Calculated properties

Formula, Symmetry, System, Method, Net moment [μB/atom], experimental value
Fe4Ni3, I4/mmm, -, r²SCAN, 2.0, -
Sc4CoAg3, P4/mmm, +1.2% uniaxial strain along [001], AM05, 0.0, -
ReNiSn, P-43m, at 10 GPa, r²SCAN, 0.2, -
ErAuAg, I4mm, -, HISS, 1.0, -
MnRu2PtNi4, P4/mmm, -, PBEsol+SOC, 0.2, -
CrRh2Te4, C2/m, -3% biaxial strain in the (100) plane, vdW-DF2, 0.4, -
Co4PtRh3, R3m, at 10 GPa, r²SCAN, 1.2, -
FeNiTi2O6, R3, -, r²SCAN, 0.6, -
MnCu3Te2Se2, Cmm2, -, HSE06, 0.3, -
NiCo6Ge, P-6m2, -, GGA-PBEsol, 1.2, -
MgGd3O, R-3m, -, GGA-PBEsol, 0.0, -
CoPdNi4, Pm, -, r²SCAN, 0.9, -
HgCr2O4, I41/amd, -1% biaxial strain in the (100) plane, LDA, 0.0, -
Pt2Ni, P-3m1, -, HSE06, 0.7, -
CsTlRuBr6, P4/nmm, -, HSE06, 0.2, -
GdNiP2, P4/nmm, -, GGA-PBEsol, 1.8, -
Ni, Fm-3m, -0.75% uniaxial strain along [111], OFR2, 0.7, unstrained Ni (Fm-3m): saturation moment per atom = 0.604 μB (extrapolated to 0 K)
Sn2MnSe3S3, Cm, +1.5% biaxial strain in the (001) plane, rVV10, 0.3, -
Sr2IrInO6, C2/m, -, vdW-DF-C09, 0.2, -
Ti2CrMo, P4/mmm, on the lattice of V2CrMo, r2SCAN+rVV10, 0.6, -
PtCo2, Fd-3m, spins parallel, GGA-PBEsol, 1.3, -
C20H16Br4FeS8Se8, P-1, +1% uniaxial strain along [010], HSE06+D3(BJ), 0.1, -
CoCu2, P-3m1, -, LAK, 0.6, -
RbIn2TiCl6, R3, "+1.5% biaxial strain in the (0001) plane, other dimensions held", GGA-PBEsol, 0.1, -